DFT results

Calculations on Ti incorporated on the W sublattice (next to 6 V and 2 W) in V3W5 (Im-3m) (1 in 20) with PET-OMAD-S (machine-learned potential) yield a substitutional energy of 0.07 eV.
With PBEsol+D3(BJ), we obtain for Sn incorporated on the Cu sublattice (site 1 of 2) in enargite-type copper thiophosphate (1 in 12) (remark: doubtful: it includes the strain energy of another functional's geometry) a substitutional energy of 1.67 eV.
Calculations on Sn substituting for Ti in γ-TiAl (P4/mmm) (1 in 16) with r²SCAN+SOC (remark: doubtful: it includes the strain energy of another functional's geometry) yield a substitutional energy of 1.08 eV.
With PET-OMat-S (machine-learned potential), we obtain for Zn incorporated on the Al sublattice (site 4 of 5) in Ca2AgAl7 (C222) (1 in 21) a substitutional energy of -0.27 eV.
Calculations on Ag substituting for Mo in MoP2 (Cmc21) (1 in 12) with r²SCAN yield a substitutional energy of 4.11 eV.
Calculations on Ta substituting for Zr in MgZrRhIn (F-43m) (1 in 16) with PET-MAD-S 1.6 (machine-learned potential) yield a substitutional energy of 1.37 eV.
Calculations on Ge substituting for Al in MoAl (Fd-3m) (1 in 16) with LDA (remark: doubtful: it includes the strain energy of another functional's geometry) yield a substitutional energy of 0.86 eV.
Calculations on Ge incorporated on the Ga sublattice in GaAl5 (P-3m1) (1 in 4) with PBEsol+D3(BJ) (remark: doubtful: it includes the strain energy of another functional's geometry) yield a substitutional energy of 0.21 eV.
With r²SCAN+SOC, we obtain for Ga incorporated on the Zn sublattice in stannite copper zinc germanium selenide (1 in 4) a substitutional energy of 0.73 eV.
With PBEsol, we obtain for vanadium incorporated on the W sublattice in WMoS2Se2 (Pmn2_1) (1 in 4) (remark: doubtful: it includes the strain energy of another functional's geometry) a substitutional energy of -0.15 eV.
Calculations on Hf incorporated on the Ti sublattice in ordered TiIn0.5Ga0.5 (P4/mmm) (1 in 16) with HSE06 (remark: doubtful: it includes the strain energy of another functional's geometry) yield a substitutional energy of 0.14 eV.
With mBEEF, we obtain for Cl incorporated on the Se sublattice (site 1 of 3) in TaSn3S4Se4 (Pm) (1 in 8) (remark: doubtful: it includes the strain energy of another functional's geometry) a substitutional energy of -0.99 eV.
With mBEEF, we obtain for Mo incorporated on the Ta sublattice (next to 6 Ir, 5 Si and 4 Ta) in ZrTa3Ir4Si4 (Pm) (1 in 6) (remark: doubtful: it includes the strain energy of another functional's geometry) a substitutional energy of 0.73 eV.
With MS1, we obtain for Nb substituting for Sn in rock-salt SnSe (Fm-3m) (1 in 16) (remark: doubtful: it includes the strain energy of another functional's geometry) a substitutional energy of 0.91 eV.
Calculations on Ti substituting for Ta in Ta2Pt9Al (P4/mmm) (1 in 4) with PET-OMat-S (machine-learned potential) yield a substitutional energy of -1.01 eV.
With r²SCAN, we obtain for Ti substituting for Zr (14-fold site) in Zr3Pt5 (P4/mmm) (1 in 12) a substitutional energy of 0.49 eV.
Calculations on Ti incorporated on the Cu sublattice in β-CuCNS (P6_3mc) (1 in 8) with MACE-MPA-0 (machine-learned potential) yield a substitutional energy of -0.47 eV.
With HSE06, we obtain for Mn incorporated on the Ti sublattice in B11 TiAg (P4/nmm) (1 in 16) (remark: doubtful: the cells may be in different spin or electronic states, so their differences needn't come from the stated change) a substitutional energy of 0.69 eV.
With BEEF-vdW, we obtain for Hf incorporated on the Ta sublattice in Ta2PdSe6 (C2/m) (1 in 6) a substitutional energy of -1.00 eV.
Calculations on I substituting for Te (site 3 of 3) in ZrMoSeTe3 (P3m1) (1 in 12) with rVV10 yield a substitutional energy of -0.86 eV.
Calculations on Cd incorporated on the In sublattice (site 1 of 2) in In4GaAlAs6 (C222) (1 in 8) with MS-PBEl (remark: doubtful: it includes the strain energy of another functional's geometry) yield a substitutional energy of 0.81 eV.
With HSE06, we obtain for Ag incorporated on the Ni sublattice in FeNiAu2 (P4mm) (1 in 8) (remark: doubtful: it includes the strain energy of another functional's geometry) a substitutional energy of 0.46 eV.
Calculations on Zr incorporated on the Hf sublattice in Al4Hf2NbC6 (R-3m) (1 in 8) with BEEF-vdW (remark: doubtful: it includes the strain energy of another functional's geometry) yield a substitutional energy of 0.15 eV.
With PET-MAD-S 1.6 (machine-learned potential), we obtain for Cd substituting for Sn in CaZnSn (F-43m) (1 in 8) a substitutional energy of 1.33 eV.